According to r2SCAN+rVV10, the etch step (*Ge)3GeH + I(g) → (*Ge)3Ge• + HI(g) (I• taking H) on Ge(111):H (1 H per top Ge) (1.25 nm² cell) (remark: without the halogen atom's spin-orbit coupling) has a ZPE correction to E_ads (before reaction) of -0.07 eV and a zero-point vibrational energy (ZPVE) correction to the reaction energy, with reactants and products at infinite separation of -0.06 eV.